DFT results

rutile GeO2 in P42/mnm, As on Ge's site next to Si on Ge's site, in its lowest form at each charge by r²SCAN (remark: not checked against measurements) -> lowest principal value of the elastic dipole (positive if it expands the crystal) (charge +1, Fermi level at the valence band top) -12.2 eV, middle principal value of the elastic dipole (positive if it expands the crystal) (charge +1, Fermi level at the valence band top) -9.6 eV, highest principal value of the elastic dipole (positive if it expands the crystal) (charge +1, Fermi level at the valence band top) -4.2 eV
monoclinic zirconium dioxide in P2_1/c, defect pair of substitutional C on the O site and substitutional Sc on the Zr site, most favourable atomic arrangement for each defect charge by DD-r²SCAN (remark: the supercell may bias an open shell's anisotropy; not checked against measurements) -> lowest principal value of the elastic dipole (positive if it expands the crystal) (charge +1, Fermi level at the valence band top) -0.5 eV, middle principal value of the elastic dipole (positive if it expands the crystal) (charge +1, Fermi level at the valence band top) 2.4 eV, highest principal value of the elastic dipole (positive if it expands the crystal) (charge +1, Fermi level at the valence band top) 8.0 eV
m-hafnia, defect pair of substitutional Mg on the Hf site and substitutional Nb on the Hf site, most favourable atomic arrangement for each defect charge by DD-r²SCAN (remark: the supercell may bias an open shell's anisotropy; not checked against measurements) -> lowest principal value of the elastic dipole (positive if it expands the crystal) (charge -2, Fermi level at the valence band top) -5.1 eV, middle principal value of the elastic dipole (positive if it expands the crystal) (charge -2, Fermi level at the valence band top) -0.2 eV, highest principal value of the elastic dipole (positive if it expands the crystal) (charge -2, Fermi level at the valence band top) 6.3 eV
sapphire (aluminum oxide), defect pair of substitutional N on the O site and substitutional Y on the Al site, most favourable atomic arrangement for each defect charge by HSE06 (remark: the supercell may bias an open shell's anisotropy; not checked against measurements) -> lowest principal value of the elastic dipole (positive if it expands the crystal) (charge 0) 17.9 eV, middle principal value of the elastic dipole (positive if it expands the crystal) (charge 0) 28.3 eV, highest principal value of the elastic dipole (positive if it expands the crystal) (charge 0) 28.8 eV